DFT results

Cs4OI2 (No. 139); MS-PBEl; mean electron mass 0.41 electron masses